Computed values

PdO2F2 in P-1, pressure: 0.5 GPa | HSE06+D3 | longest distance from F to its first shell of neighbours 2.112 Å | change in volume -1.867 %
Cs2HfF4Br2 in C2/m, (001)-plane biaxial strain: +2% | r2SCAN | longest distance from F to its first shell of neighbours 1.974 Å | strain normal to the (001) plane -1.663 %
Ga2F3 in C2/m, pressure: 16 GPa | HSE06 | longest distance from F to its first shell of neighbours 2.291 Å | change in volume -19.81 %
F in Cmce, at 4 GPa | HSE06+D3 | longest distance from F to its first shell of neighbours 1.387 Å | change in volume -23.87 %
C18H10F3NO6S4 in P-1, at 3 GPa | rVV10 | longest distance from F to its first shell of neighbours 1.370 Å | change in volume -12.34 %
RbSeO2F in P21/m, (001)-plane biaxial strain: -1.6% | HSE06 | longest distance from F to its first shell of neighbours 1.862 Å | strain normal to the (001) plane 0.920 %
CCl3F3Ge in C2/m, +1% uniaxial strain along [100] | HSE06+D3 | longest distance from F to its first shell of neighbours 1.345 Å
Ag5PO4F2 in Amm2, -1.5% [100] uniaxial strain | HSE06 | longest distance from F to its first shell of neighbours 2.615 Å | mean transverse strain 0.765 %
ZnGaF5 in Immm | HSE06 | longest distance from F to its first shell of neighbours 1.899 Å